Calculated properties

Calculations on the (100) surface of InPd4Sb3 [Imm2] (8.1 Å film) with PBEsol yield a DOS within ~0.2 eV of EF of 0.561 states/eV per atom.
Calculations on CsRbCa2H6 [Fm-3m] with HSE06 yield a mass density of 2.646 g/cm³, an average nearest-neighbour interatomic distance of 2.476 Å, a lattice parameter a of 9.145 Å, a mean interatomic distance between rubidium and its 12 nearest neighbouring atoms of 3.233 Å and a mean interatomic distance between cesium and its 12 nearest neighbouring atoms of 3.233 Å.
Calculations on a Nb dopant on a Mg site (Nb_Mg) in AlB2-type magnesium diboride (1 in 8) with HSE06 (remark: doubtful: it includes the strain energy of another functional's geometry) yield a substitutional energy of -1.9 eV.
Calculations on HfZrCGe [P-6m2] with HSE06 yield a DOS within ~0.4 eV of EF of 0.298 states/eV per atom.
Calculations on the (100) surface of In2GaTe2Se [I4mm] (8.4 Å film) with LDA yield a vacuum work function of 4.7 eV.
Calculations on a neutral Li-on-Cr antisite defect (Li_Cr) in NaLi2CrO4 [I-42m] (32-atom cell) with r²SCAN0 yield a calculated occupied-unoccupied gap of 1.892 eV, a cell spin magnetic moment of 3 μ_B and a largest on-site spin moment of 0.873 μ_B.
With PBEsol, we obtain for a (1 1 0)-oriented Ba3SrCa2 surface [P4/mmm] (9.9 Å film) (remark: doubtful: the cells may differ in a second way, such as a distortion that only some of them made, so their differences needn't come from the stated change) a vacuum work function of 2.5 eV.
With PBEsol, we obtain for the (11-20) surface of RbMgIrCl6 [P312] (9.4 Å film) an electron affinity of 5.2 eV.
Calculations on the (001) surface of NaReO4 [I41/a] (8.7 Å film) with AM05 yield an electron affinity of 4.2 eV.
Calculations on the (001) surface of Al5Se8 [F-43m] (5.2 Å film) with LDA yield a vacuum work function of 5.7 eV.
With optPBE-vdW, we obtain for a neutral vacancy on the O sublattice (V_O) (site 1 of 2) in SrCaCr2O8 [I-4m2] (36-atom cell) a cell spin magnetic moment of 2 μ_B and a largest on-site spin moment of 0.839 μ_B.
Calculations on Mg2Sc2Ir4B [I4/mmm] with r2SCAN yield a lattice parameter a of 6.014 Å, a c-axis lattice parameter of 7.543 Å, a mass density of 11.18 g/cm³, an average nearest-neighbour interatomic distance of 2.276 Å and a closest atom–atom distance of 2.056 Å.
With r2SCAN, we obtain for a (10-10)-oriented ordered Ba0.5Ca0.5F surface [R-3m] (5.0 Å film) a surface energy σ of 0.6 J/m2.
With PBEsol, we obtain for a (1 0 0)-oriented surface of zinc metatitanate (ZnTiO3) [P-1] (9.9 Å film) an electron affinity of 3.4 eV.
Calculations on a Ge dopant on a Ga site (Ge_Ga) (site 1 of 2) in FeIr4ZnGa2 [P4/mmm] (1 in 8) with r2SCAN yield a cell spin magnetic moment of 18.14 μ_B and a largest on-site spin moment of 3.445 μ_B.
Calculations on W5Ag [Cmmm] with HISS yield a calculated Eg of 0.0 eV.
With r2SCAN, we obtain for a neutral Sc vacancy (next to 5 Hf, 2 Sc and 5 Zr) in Sc3Hf4Zr4 [P-1] (44-atom cell) an average outward displacement of the defect's nearest neighbors of 0.022 Å and a maximum host-atom displacement Δr_max of 0.082 Å.
With LDA, we obtain for the (110) surface of TiFeCoSn [F-43m] (4.2 Å film) a magnetic moment of 0.1 Bohr magnetons per atom.
Calculations on Ba2Au3Ga4Ge [P-4m2] with PBEsol yield a DOS within ~0.4 eV of EF of 0.492 states/eV per atom.
Calculations on SrCaAg [I4mm] with PBEsol yield a DOS within ~0.4 eV of EF of 0.857 states/eV per atom.
Calculations on a Zr dopant on a Hf site (Zr_Hf) in Hf2IrNi3Si4 [P-4m2] (1 in 8) with HSE06 yield a DOS within ~0.4 eV of EF of 0.221 states/eV per atom.
Calculations on a neutral vacancy on the Mg sublattice (V_Mg) (8-fold site) in Mg4Au3Ga [P4/mmm] (32-atom cell, from the pure elements) with PET-OMat-S (machine-learned potential) yield a defect formation enthalpy ΔHf of 1.7 eV.
With HSE06, we obtain for a Pb dopant on a Ga site (Pb_Ga) (site 1 of 3) in In3Ga3Al2Sb8 [Cm] (1 in 9) (remark: doubtful: it includes the strain energy of another functional's geometry) a substitutional energy of 1.2 eV.
With HSE06, we obtain for CsRb3Cd2Pb2 [Pm] an average volume per atom of 45 Å3/atom.